| Formula | Space group | Case | Theory | Result |
|---|---|---|---|---|
| I1 Pb2 Sb1 | No. 166 | Cu interstitial | the study of a defect (r²SCAN+rVV10, against HSE06's band edges) | energy of formation of the defect with the Fermi energy at the gap centre, in the growth limit that favours it 1.34 eV; ΔE$_{f}$ of the interstitial (E$_{F}$ at mid-gap, μ of the pure element) 1.34 eV |
| NbSe2Cl2 | P-1 | Ge on Se's site | the study of a defect (r²SCAN+rVV10, against HSE06's band edges) | energy of formation of the defect with the Fermi energy at the gap centre, in the growth limit that favours it 1.96 eV |
| Ag2 Cd1 S2 Se2 Si1 | No. 5 | S-site N | the study of a defect (r²SCAN, against HSE06's band edges) | energy of formation of the defect with the Fermi energy at the gap centre, in the growth limit that favours it 2.65 eV |
| beta-YPS | - | F interstitial | the study of a defect (r²SCAN, against HSE06's band edges, with one trapped carrier's self-interaction removed) | energy of formation of the defect with the Fermi energy at the gap centre, in the growth limit that favours it 0.40 eV; formation energy of interstitial F at mid-gap, referenced to elemental F -2.85 eV |
| MgCd3O4 | P-43m | interstitial Ga | the study of a defect (r²SCAN, against HSE06's band edges) | energy of formation of the defect with the Fermi energy at the gap centre, in the growth limit that favours it -0.76 eV; ΔE$_{f}$ of the interstitial (E$_{F}$ at mid-gap, μ of the pure element) -2.39 eV |
| CdInPSe | R3m | Na on Cd's site | the study of a defect (r²SCAN+rVV10, against HSE06's band edges, with one trapped carrier's self-interaction removed) | energy of formation of the defect with the Fermi energy at the gap centre, in the growth limit that favours it 1.25 eV |
| Cu2In2SeS3 | C2 | Si on Se's site | the study of a defect (r²SCAN, against HSE06's band edges) | energy of formation of the defect with the Fermi energy at the gap centre, in the growth limit that favours it 2.20 eV; defect formation energy E$_{f}$ (most stable site, E$_{F}$ at mid-gap, growth conditions favoring the defect) 2.20 eV |
| Ga1 Ge2 Sb1 | No. 122 | Li interstitial | the study of a defect (r²SCAN+rVV10, against HSE06's band edges) | energy of formation of the defect with the Fermi energy at the gap centre, in the growth limit that favours it 0.66 eV; ΔE$_{f}$ of the interstitial (E$_{F}$ at mid-gap, μ of the pure element) -0.20 eV |
| Be1 Cu2 Se4 Sn1 | No. 82 | N interstitial | the study of a defect (r²SCAN, against HSE06's band edges) | energy of formation of the defect with the Fermi energy at the gap centre, in the growth limit that favours it 3.92 eV; ΔE$_{f}$ of the interstitial (E$_{F}$ at mid-gap, μ of the pure element) 2.89 eV |
| scandium sesquiselenide | No. 70 | Cl interstitial | the study of a defect (r²SCAN, against HSE06's band edges) | energy of formation of the defect with the Fermi energy at the gap centre, in the growth limit that favours it 2.38 eV; ΔE$_{f}$ of the interstitial (E$_{F}$ at mid-gap, μ of the pure element) 0.76 eV |
| trigonal tellurium | No. 152 | Zn interstitial | the study of a defect (r²SCAN+rVV10, against HSE06's band edges) | energy of formation of the defect with the Fermi energy at the gap centre, in the growth limit that favours it 1.77 eV; ΔE$_{f}$ of the interstitial (E$_{F}$ at mid-gap, μ of the pure element) 0.70 eV |
| Ag2 Hg1 S3 Se1 Si1 | No. 8 | S-site Bi | the study of a defect (r²SCAN, against HSE06's band edges) | energy of formation of the defect with the Fermi energy at the gap centre, in the growth limit that favours it 1.76 eV; defect formation energy E$_{f}$ (most stable site, E$_{F}$ at mid-gap, growth conditions favoring the defect) 1.75 eV |
| wurtzite ZnO | P63mc | interstitial Na | the study of a defect (r²SCAN, against HSE06's band edges) | energy of formation of the defect with the Fermi energy at the gap centre, in the growth limit that favours it 0.51 eV; ΔE$_{f}$ of the interstitial (E$_{F}$ at mid-gap, μ of the pure element) -0.15 eV |
| ordered AlSb$_{0.5}$P$_{0.5}$ | No. 122 | Ni interstitial | the study of a defect (r²SCAN, against HSE06's band edges) | energy of formation of the defect with the Fermi energy at the gap centre, in the growth limit that favours it 1.77 eV; ΔE$_{f}$ of the interstitial (E$_{F}$ at mid-gap, μ of the pure element) 0.96 eV |
| SnS2 | Fd-3m | interstitial H | the study of a defect (r²SCAN, against HSE06's band edges) | energy of formation of the defect with the Fermi energy at the gap centre, in the growth limit that favours it 0.51 eV |
| In4 O12 Sn3 | No. 2 | Br interstitial | the study of a defect (r²SCAN, against HSE06's band edges) | energy of formation of the defect with the Fermi energy at the gap centre, in the growth limit that favours it 5.58 eV; ΔE$_{f}$ of the interstitial (E$_{F}$ at mid-gap, μ of the pure element) 4.50 eV |